Computed values

Mo₂TaCN₂ in Amm2; MACE-MPA-0 (machine-learned potential); volume: 10.3 Å³/atom
NiCo₃Fe₄ in Cmmm; MEAM (force field); lowest optical phonon at the zone centre (negative if imaginary): 70.08 cm⁻¹
SnZnTe₂ in P6̄m2; rev-vdW-DF2; lattice constant a: 4.304 Å; lattice constant c: 18.51 Å; density: 4.914 g/cm³; mean distance to the nearest neighbour: 2.762 Å
In₂PSb in P4/mmm; DFT (PBE); volume: 25.7 Å³/atom